Computed values

With rev-vdW-DF2, we obtain for InAlPBr (P4mm, No. 99) a crystal density of 4.049 g/cm3, an average distance from each atom to its closest neighbor of 2.736 Å, a lattice parameter a of 3.505 Å, a lattice parameter c of 8.436 Å and a ⟨d_NN⟩ (Al site, 4-fold coordination) of 2.478 Å.